According to r2SCAN with HSE06 band edges, the interface between Sn3Be and SiO2 (remark: a learned potential made the glass; doubtful) has a barrier height ΦBp of 5.255 eV.
According to r2SCAN with HSE06 band edges, Mg3In on amorphous Al2O3 (remark: a learned potential made the glass; doubtful) has a barrier height ΦBp of 4.859 eV.
According to r2SCAN+rVV10 with HSE06 band edges, an AuIn2(111) contact to Bi2Se3 monolayer (remark: this method failed a lab check: a barrier's change between two contacts, against spectra) has a barrier height ΦBp of 1.779 eV.
According to r2SCAN with HSE06 band edges, the interface between crystalline Mo3TaN4 and Al2O3 (remark: a learned potential made the glass; doubtful) has a barrier height ΦBp of 4.609 eV.
At the r2SCAN with HSE06 band edges level, the interface between crystalline Mo3ZrC4 and ZrO2, interfacial oxygen 7 nm⁻² (remark: a learned potential made the glass; doubtful) shows a barrier height ΦBp of 3.621 eV.
At the r2SCAN with HSE06 band edges level, the interface between crystalline Mo3Ta and ZrO2, interfacial oxygen 7 nm⁻² (remark: a learned potential made the glass; doubtful) shows a barrier height ΦBp of 3.88 eV.
According to r2SCAN with HSE06 band edges, the interface between Zn3Ni and HfO2 (remark: a learned potential made the glass; doubtful) has a barrier height ΦBp of 3.926 eV.
According to r2SCAN with dielectric-dependent hybrid r2SCAN band edges, the GaAs(100)–SiO2 interface (remark: a learned potential made the glass; not checked against measurements) has a hole tunneling barrier of 4.62 eV and a barrier from the valence band of the semiconductor to the conduction band of the insulator of 5.05 eV.
According to r2SCAN+rVV10 with HSE06 band edges, FePd(100) on top of Bi2Se3(0001) (remark: this method failed a lab check: a barrier's change between two metals on one substrate) has a barrier height ΦBp of 0.60 eV.
At the r2SCAN with HSE06 band edges level, the interface between Ca3Nb and SiO2 (remark: a learned potential made the glass; doubtful) shows a barrier height ΦBp of 6.209 eV.
According to r2SCAN with hybrid band edges, the GaN–Hf0.1Ti0.9O2 interface (remark: a learned potential made the glass) has a hole tunneling barrier of 0.854 eV.
At the r2SCAN with HSE06 band edges level, the interface between crystalline Al3W and ZrO2 (remark: a learned potential made the glass; doubtful) shows a barrier height ΦBp of 4.175 eV.